Co2ZnGe2 (No. 164) by SevenNet-l3i5 (machine-learned potential) => atomic volume 13.8 A^3/atom
WMoPd4 (P4/mmm) by PET-OMAD-S (machine-learned potential) => atomic volume 14.8 A^3/atom
Sr3Ca3GeO8 (No. 12), +3% biaxial strain in the (001) plane by rigid-ion Morse (force field) => atomic volume 16.2 A^3/atom
ScPtP (No. 216) by DFT-PBEsol => bulk modulus B_0 143 GPa
Sr3BiBr3 (Pm-3m) by HISS => bulk modulus B_0 27 GPa
Fe6CoNi3 (Amm2) by DFT-PBEsol => total magnetic moment per atom 1.74 μB/atom
Y2NO (No. 166) by DFT (LDA) => D(E) averaged from about 0.2 eV below to about 0.2 eV above E_F 0.236 states/eV per atom, mean carrier speed at the Fermi energy 8.325 10⁵ m/s
MgSeO4 (No. 82), -0.75% biaxial strain in the (001) plane by DFT-PBEsol => lowest ω_opt(Γ) (< 0 if imaginary) 94.52 cm⁻¹, mean clamped-ion dielectric constant 2.208, long-wavelength refractive index n_∞ averaged over polarisation directions 1.486, birefringence n_∥ − n_⊥ relative to the optic axis 0.009
RuB (No. 194) by PET-OMat-S (machine-learned potential) => atomic volume 10.2 A^3/atom
Hf2GaZn3 (No. 166) by DFT-HSE06 => computed E_gap 0.00 eV
MnRhPtAl (F-43m) by WC => D(E) averaged from about 0.2 eV below to about 0.2 eV above E_F 0.513 states/eV per atom, mean carrier speed at the Fermi energy 4.380 10⁵ m/s, spin polarisation in the vicinity of the Fermi level -15.62 %, largest single-site spin moment (m_max) 3.695 μB
Li2CdSnBr6 (R3), +0.75% biaxial strain in the (10-10) plane by DFT-r2SCAN => lowest ω_opt(Γ) (< 0 if imaginary) 48.88 cm⁻¹